First-principles data

We ran optPBE-vdW on Mn4CoGa (C2/m) (remark: doubtful) and found that its D(E) averaged from about 0.2 eV below to about 0.2 eV above EF is 0.880 states/eV per atom, its spin polarization near the Fermi level is -7.01 % and its maximum local spin moment is 2.040 μB.